Computed values

## ordered Hg$_{0.4}$Cd$_{0.6}$Te (R3m)
hybrid DFT (HSE06) results
formation energy: -0.46 eV/atom

## Mg$_{6}$Si$_{2}$NF (Fm$\bar{3}$m)
hybrid DFT (HSE06) results
remark: doubtful: it includes the strain energy of another functional's geometry
formation energy: -0.67 eV/atom

## Ti$_{5}$V (Amm2)
PET-OMat-S (machine-learned potential) results
formation energy: 0.07 eV/atom

## TaRhAuZn (I$\bar{4}$m2)
RPA@r2SCAN results
formation energy: -0.22 eV/atom

## Nb$_{2}$Fe$_{3}$Sn$_{2}$ (R3m)
WC results
remark: doubtful: it includes the strain energy of another functional's geometry
formation energy: -0.10 eV/atom

## Ta$_{3}$Mo$_{5}$ (Imm2)
PET-OMat-S (machine-learned potential) results
formation energy: -0.14 eV/atom

## MoPtTe4 (P-6m2)
rev-vdW-DF2 results
formation energy: -0.13 eV/atom

## wurtzite SnC
TM results
remark: doubtful: it includes the strain energy of another functional's geometry
formation energy: 0.65 eV/atom

## SrCa$_{2}$PbTe$_{4}$ (P2/m)
DFT (PBEsol) results
formation energy: -1.34 eV/atom

## La3NiAl3Ge2 (P-62m)
r2SCAN-L results
remark: doubtful: it includes the strain energy of another functional's geometry
formation energy: -0.70 eV/atom

## Zr$_{4}$HfSiN$_{2}$ (P$\bar{6}$m2)
vdW-DF3-opt2 results
formation energy: -1.15 eV/atom

## Sc3AlGaN5 (Imm2)
DFT (PBEsol) results
formation energy: -1.47 eV/atom

## ScIn$_{3}$S$_{6}$ (R32), R32 ordering, 50% unlike pairs
DFT (r2SCAN) results
formation energy: -1.09 eV/atom

## Mg$_{2}$BeCd$_{3}$S$_{6}$ (P3m1)
hybrid DFT (HSE06) results
formation energy: -1.00 eV/atom

## B$_{2}$Al$_{4}$P$_{3}$Sb$_{3}$ (P$\bar{4}$m2)
PET-MAD-S 1.6+D3(BJ) (machine-learned potential) results
formation energy: -0.07 eV/atom

## AlSb (P6$_{3}$/mmc)
PET-OMAD-S (machine-learned potential) results
formation energy: 0.02 eV/atom
lab value: AlSb (sphalerite, F-43m): formation enthalpy = -12.44 kcal/mol (298 K, extrapolated from 800 K with constant ΔCp, solid-electrolyte emf)

## TiNbCo$_{2}$Cu (Ama2)
DFT (PBEsol) results
formation energy: -0.16 eV/atom

## RbAgC$_{2}$ (P4$_{2}$/mmc)
hybrid DFT (HSE06) results
formation energy: 0.35 eV/atom

## Ag$_{5}$SbTe$_{4}$ (C2/m)
SOGGA results
formation energy: 0.03 eV/atom

## Sr$_{2}$PtNiO$_{6}$ (R$\bar{3}$)
DFT-LDA results
remark: doubtful: it includes the strain energy of another functional's geometry
formation energy: -1.90 eV/atom

## Al$_{5}$P$_{2}$AsSb$_{2}$ (P1)
PET-OMAD-S (machine-learned potential) results
formation energy: -0.33 eV/atom

## ordered AlP$_{0.5}$Sb$_{0.5}$ (P1)
hybrid DFT (HSE06) results
formation energy: -0.44 eV/atom

## BiSb$_{3}$Se$_{6}$ (C2/c)
DFT (PBEsol) results
formation energy: -0.09 eV/atom

## Ba$_{2}$ZnO$_{3}$ (P$\bar{3}$m1)
PBEsol+D3(BJ) results
formation energy: -2.03 eV/atom